First-principles data

Crystal, Symmetry, Functional, Remark, Mixing enthalpy with respect to P-421m WO3 and P-421m MoO3 [meV atom⁻¹]
ordered Mo0.75W0.25O3, Cm, HSE, doubtful: the cell and its end members may not have kept one structure, 2.066
ordered Mo0.25W0.75O3, Cm, HSE, doubtful: the cell and its end members may not have kept one structure, 1.944